When cleavage on the (11-20) plane of SiC in P63mc (4H polytype, cut between atomic planes 1.54 Å apart, with Si and C outermost on both sides) is calculated with r2SCAN meta-GGA, the traction at a rigid opening displacement of 1.05 Å is 43.4 GPa, the traction at a rigid opening displacement of 1.4 Å is 27.0 GPa, the traction at a rigid opening displacement of 1.9 Å is 11.2 GPa, the traction at a rigid opening displacement of 2.6 Å is 3.18 GPa and the traction at a rigid opening displacement of 3.6 Å is 0.62 GPa. When decohesion at a (100) layer of sulfur atoms substituting for nitrogen in titanium mononitride in Fm-3m (2.79 S per nm² or 1 per 4 primitive cells of the plane, neutral cell, cut between atomic planes 2.12 Å apart, with Ti and N outermost on both sides) is calculated with r2SCAN meta-GGA, the traction at a rigid opening displacement of 0.25 Å is 25.3 GPa, the traction at a rigid opening displacement of 0.37 Å is 27.2 GPa, the traction at a rigid opening displacement of 0.45 Å is 26.7 GPa, the traction at a rigid opening displacement of 0.65 Å is 22.3 GPa, the traction at a rigid opening displacement of 0.9 Å is 15.5 GPa and the traction at a rigid opening displacement of 1.4 Å is 6.64 GPa. We ran r2SCAN meta-GGA on cleavage on the (11-20) plane of Hf in P63/mmc (cut between atomic planes 1.60 Å apart) (remark: r2SCAN probably overstates the clean faces' magnetism) and found that its traction at a rigid opening displacement of 0.15 Å is 9.10 GPa, its traction at a rigid opening displacement of 0.3 Å is 15.1 GPa, its traction at a rigid opening displacement of 0.45 Å is 18.1 GPa, its traction at a rigid opening displacement of 0.6 Å is 19.6 GPa, its traction at a rigid opening displacement of 0.8 Å is 20.5 GPa and its traction at a rigid opening displacement of 1.05 Å is 19.8 GPa. When decohesion at a (111) layer of tungsten atoms substituting for iridium in iridium in Fm-3m (3.91 W per nm² or 1 per 4 primitive cells of the plane, neutral cell, cut between atomic planes 2.22 Å apart) is calculated with r2SCAN meta-GGA, the traction at a rigid opening displacement of 0.25 Å is 38.4 GPa, the traction at a rigid opening displacement of 0.45 Å is 44.6 GPa, the traction at a rigid opening displacement of 0.65 Å is 41.3 GPa, the traction at a rigid opening displacement of 0.9 Å is 32.8 GPa, the traction at a rigid opening displacement of 1.4 Å is 16.6 GPa and the traction at a rigid opening displacement of 2.2 Å is 4.59 GPa. We ran r2SCAN meta-GGA on cleavage through a sheet of Cu on Ni sites in the (110) plane of NiAl in Pm-3m (2.16 Cu per nm² or 1 per 4 primitive cells of the plane, neutral cell, cut between atomic planes 2.02 Å apart, with Ni and Al outermost on both sides) and found that its traction at a rigid opening displacement of 0.25 Å is 21.4 GPa, its traction at a rigid opening displacement of 0.45 Å is 26.8 GPa, its traction at a rigid opening displacement of 0.53 Å is 27.3 GPa, its traction at a rigid opening displacement of 0.65 Å is 26.5 GPa, its traction at a rigid opening displacement of 0.9 Å is 22.8 GPa and its traction at a rigid opening displacement of 1.4 Å is 13.0 GPa. We ran r2SCAN meta-GGA on (111) cleavage of zirconium mononitride in Fm-3m (cut between atomic planes 1.32 Å apart, with N outermost on one side and Zr on the other) (remark: r2SCAN probably overstates the clean faces' magnetism) and found that its traction at a rigid opening displacement of 1.05 Å is 50.6 GPa, its traction at a rigid opening displacement of 1.4 Å is 40.0 GPa, its traction at a rigid opening displacement of 1.9 Å is 21.8 GPa, its traction at a rigid opening displacement of 2.6 Å is 8.12 GPa and its traction at a rigid opening displacement of 3.6 Å is 2.49 GPa. When decohesion at a (100) layer of arsenic atoms substituting for molybdenum in molybdenum in Im-3m (2.52 As per nm² or 1 per 4 primitive cells of the plane, neutral cell, cut between atomic planes 1.58 Å apart) is calculated with r2SCAN meta-GGA (remark: r2SCAN probably overstates the clean faces' magnetism), the traction at a rigid opening displacement of 0.25 Å is 28.5 GPa, the traction at a rigid opening displacement of 0.45 Å is 36.4 GPa, the traction at a rigid opening displacement of 0.58 Å is 37.6 GPa, the traction at a rigid opening displacement of 0.65 Å is 37.3 GPa, the traction at a rigid opening displacement of 0.9 Å is 34.1 GPa and the traction at a rigid opening displacement of 1.4 Å is 23.8 GPa. When cleavage along a (110) plane decorated with H interstitials in iron in Im-3m (4.55 H per nm² or 1 per 4 primitive cells of the plane, neutral cell, cut between atomic planes 1.97 Å apart) is calculated with DFT (PBEsol), the traction at a rigid opening displacement of 2.2 Å is 5.71 GPa.